At the r²SCAN level, monoclinic Na$_2$H$_2$ClF$_3$ in Pm (remark: doubtful) shows a directionally averaged hole effective mass (harmonic mean) of 1.815 m_e. At the r²SCAN level, monoclinic AgAl$_2$Te$_3$I in Cm (remark: doubtful) shows a directionally averaged hole effective mass (harmonic mean) of 0.648 m_e.